First-principles data

Crystal & Method & Remark & Total-energy difference E − E_Cmcm [meV/atom] \\
\hline
wolframite-type MoMgO$_4$ & hybrid DFT (HSE06) & doubtful: it includes the strain energy of another functional's geometry & 25.10 \\
low-cristobalite AlPO$_4$ & PET-MAD-S 1.6 (machine-learned potential) & - & -45.02 \\